We ran r²SCAN on an O atom (bonded to 2 In and 1 Zn; 2.08 Å from the defect) at an O vacancy holding one H (charge -1; as H on metal; the missing O was bonded to 1 In and 2 Zn; nearest metals In at 1.7 Å, Zn at 1.8 Å, Zn at 1.9 Å, Zn at 2.5 Å and Zn at 3.2 Å) in amorphous InGaZnO4 of low density (5.24 g/cm³) (remark: not checked against measurements; a learned potential made the glass; metals trap two of the electrons, and in HSE06 such forms are almost never as stable as charge +1; without the cell's charged background, about 0.2 eV higher per unit of positive charge; with the core hole its sign may differ) and found that its ΔEB(O 1s, initial state) with respect to the pristine-film O average is -0.70 eV and its initial-state O 1s core-level binding energy shift relative to the same atom in the defect-free structure is 0.14 eV.
We ran r²SCAN on an O atom (bonded to 1 In and 3 Zn; 3.97 Å from the defect) at an O vacancy holding one H (charge -1; as H on metal; the missing O was bonded to 1 In, 1 Ga and 2 Zn; nearest metals Zn at 1.6 Å, In at 1.6 Å, Zn at 2.1 Å, Zn at 2.4 Å and Ga at 2.9 Å) in amorphous InGaZnO_x (In/Ga/Zn molar ratio 1/1/4) (remark: not checked against measurements; a learned potential made the glass; it may ionize in a larger cell; metals trap two of the electrons, and in HSE06 such forms are almost never as stable as charge +1; without the cell's charged background, about 0.2 eV higher per unit of positive charge; with the core hole its sign may differ) and found that its ΔEB(O 1s, initial state) with respect to the pristine-film O average is -0.38 eV and its initial-state O 1s core-level binding energy shift relative to the same atom in the defect-free structure is 0.02 eV.
When an O atom (bonded to 3 Ga; 2.61 Å from the defect) at interstitial H (charge +1; as a hydroxyl; nearest metals Ga at 2.3 Å, Zn at 2.4 Å, Ga at 2.5 Å, Zn at 2.7 Å and Ga at 2.9 Å) in amorphous InGaZnO_x (In/Ga/Zn molar ratio 1/2/1) is calculated with r²SCAN (remark: not checked against measurements; a learned potential made the glass; without the cell's charged background, about 0.2 eV higher per unit of positive charge; with the core hole its sign may differ), the ΔEB(O 1s, initial state) with respect to the pristine-film O average is 0.16 eV and the initial-state O 1s core-level binding energy shift relative to the same atom in the defect-free structure is 0.02 eV.
We ran r²SCAN on an O atom (bonded to 2 In and 1 Ga; 2.93 Å from the defect) at an O vacancy (charge 0; the missing O was bonded to 1 In, 1 Ga and 1 Zn; nearest metals Ga at 1.5 Å, In at 1.9 Å, Zn at 2.5 Å, Ga at 3.4 Å and Zn at 3.5 Å) in amorphous InGaZnO_x (In/Ga/Zn molar ratio 2/1/1) (remark: not checked against measurements; a learned potential made the glass; with the core hole its sign may differ) and found that its ΔEB(O 1s, initial state) with respect to the pristine-film O average is -0.25 eV and its initial-state O 1s core-level binding energy shift relative to the same atom in the defect-free structure is 0.04 eV.